Calculated properties

With DFT (r2SCAN), we obtain for the C-Sc pair (C(O)–Sc(Hf)) in monoclinic hafnium dioxide (charge +3, at a 3-fold site of O, C1 symmetry, local vibrational mode: the 2nd highest of 3, an asymmetric O-C-O stretch) (remark: its lab check passed, but had no case like this) an ω_harm of 1052 cm⁻¹, a harmonic vibrational wavenumber after ¹²C → ¹³C isotopic substitution of the defect's C of 1027 cm⁻¹ and a harmonic vibrational frequency with ¹⁸O substituted for ¹⁶O at an O site 1.35 Å from the defect C atom of 1034 cm⁻¹. With DFT (PBEsol), we obtain for the band of the Si-H stretch of SiH2 bonded to C and Ge (2 modes per cell) at the reacting site after the step SiH3CH3(g) → SiH2CH3* + H* (at two bonded surface atoms (bare Ge and bare Ge)) on Ge(110) covered with hydrogen except at the reacting site (1.4 nm² surface cell) (remark: the product may have lower forms) an ω_harm (intensity-weighted mean) of 2117 cm⁻¹.